Calculated properties

| crystal | symmetry | case | theory | remark | atomic volume [A^3/atom] |
|---|---|---|---|---|---|
| InGa2AlP4 | P-4m2 | (001) in-plane biaxial strain of -0.5% | GFN1-xTB (tight binding) | - | 22.8 |
| Mg3NiO4 | Pm-3m | - | r²SCAN | - | 9.2 |
| ZnAlAsTe | R3m | - | HSE | - | 25.6 |
| Ni4Mg3In5 | P-43m | - | LDA | - | 18.2 |
| Sb2O2S | Pnnm | - | LDA | doubtful: it relaxed to a cell whose proportions differ from the given one's by over 8% | 16.2 |
| Ca3In6BiSb2 | C2/m | - | HISS | - | 27.6 |
| YSe2 (yttrium diselenide) | C2/m | - | PET-OMAD-S+D3(BJ) (machine-learned potential) | - | 24.6 |
| ZrTiAs | I4/mmm | at p = 15 GPa | LDA | - | 15.5 |
| TiVC | P2_1/m | - | PET-OMat-S (machine-learned potential) | - | 12.0 |
| Na2LiAg3C6 | R32 | +0.75% uniaxial strain along [11-20] | PBEsol+D3 | - | 18.7 |
| Ta4WV | P4/mmm | - | PET-OMat-S (machine-learned potential) | - | 17.1 |
| Sc2PbTiO6 | R3 | - | r2SCAN+rVV10 | - | 12.3 |